DFT results

r²SCAN+SOC predicts that valence-band holes in orthorhombic ZnAlON (space group No. 26) has a Seebeck coefficient α for a doping density of 1e+18/cm³ at 600 K of 698 μV K⁻¹, a Seebeck coefficient α for a doping density of 1e+19/cm³ at 600 K of 500 μV K⁻¹, a Seebeck coefficient α for a doping density of 1e+20/cm³ at 600 K of 308 μV K⁻¹ and a Seebeck coefficient α for a doping density of 1e+21/cm³ at 600 K of 137 μV K⁻¹.
r²SCAN+rVV10 gives tetragonal SrSe$_{2}$ (space group No. 140) (at 600 K) a lattice thermal conductivity κ$_{L}$ of 1.6 W/(m·K), a lattice contribution to thermal conductivity in the isotopically pure limit of 1.6 W/(m·K), a lattice thermal conductivity at a grain size of 100 nm of 1.4 W/(m·K), a thermal diffusivity of the lattice of 1.1 mm²/s, a ρc_v of 1.50 MJ/(m³ K) and an anharmonic phonon linewidth as a percentage of phonon frequency (weighted by heat capacity) of 4.6.